DFT results

Within DFT-r2SCAN, titanium monosilicide (Cmmm, orthorhombic) is found to have a bulk modulus of 137 GPa.
Within DFT-r2SCAN, PtZn (Pmmn) is found to have a bulk modulus of 174 GPa.
Within PET-MAD-S 1.6 (machine-learned potential), CaLa₃Te₄ (Cmmm, orthorhombic) is found to have a bulk modulus of 50 GPa.
LaCe₂SnO (P4/mmm, tetragonal) was studied in SevenNet-0 (machine-learned potential), where its bulk modulus equals 69 GPa.
ordered In₀.₅Ga₀.₅Sb (P3m1, trigonal) was studied in DFT (LDA), where its bulk modulus equals 50 GPa.
Within PET-MAD-S 1.6 (machine-learned potential), BaIrGe (P4/nmm) is found to have a bulk modulus of 32 GPa.
Within PET-OMat-S (machine-learned potential), PuAl3 (Pm-3m) is found to have a bulk modulus of 71 GPa.
Li₂SiWO₆ (R3, rhombohedral) was studied in PET-OMat-S (machine-learned potential), where its bulk modulus equals 92 GPa.
Within MACE-MPA-0 (machine-learned potential), MgLa₃Ru (Pm3̄m, cubic) is found to have a bulk modulus of 45 GPa.
YbHg2P2 (P-3m1) was studied in DFT-PBEsol, where its bulk modulus equals 67 GPa.
Within PET-OMat-S (machine-learned potential), Sc₅Pt₄Si (P4/mmm, tetragonal) is found to have a bulk modulus of 124 GPa.
Mg₅RhCu (P4/mmm, tetragonal) was studied in DFT-PBEsol, where its bulk modulus equals 60 GPa.
ordered Mg₀.₅Zn₀.₅SnTe₂ (P2/m, monoclinic) was studied in PET-MAD-S 1.6 (machine-learned potential), where its bulk modulus equals 44 GPa.
Zn2AuAl (P4/mmm) was studied in MACE-MPA-0 (machine-learned potential), where its bulk modulus equals 79 GPa.
MnIr₄Ge₆ (I4̄2m, tetragonal) was studied in DFT-r2SCAN (remark: not the ground state), where its bulk modulus equals 169 GPa.
Within DFT-PBEsol, InGaWO₆ (P3̄1c, trigonal) is found to have a bulk modulus of 171 GPa.
Ru4PdGa5 (P4/mmm) was studied in DFT-HSE06, where its bulk modulus equals 210 GPa.
Within WC, Ni₃CuO (Pm3̄m, cubic) is found to have a bulk modulus of 212 GPa.
C₆H₈Tl₂O₄ (P1̄, triclinic) was studied in rVV10, where its bulk modulus equals 28 GPa.
lithium orthothiostannate (I4̄2m, tetragonal) was studied in DFT-PBEsol, where its bulk modulus equals 22 GPa.
SbNO (I2₁2₁2₁, orthorhombic) was studied in DFT-r2SCAN, where its bulk modulus equals 24 GPa.
Within DFT-r2SCAN, Pd₆Si (P4/mmm, tetragonal) is found to have a bulk modulus of 178 GPa.
Within DFT-PBEsol, In₃PAs₂ (I4̄m2, tetragonal) is found to have a bulk modulus of 59 GPa.
NaYIn2Cl6 (R3) was studied in DFT-PBEsol, where its bulk modulus equals 18 GPa.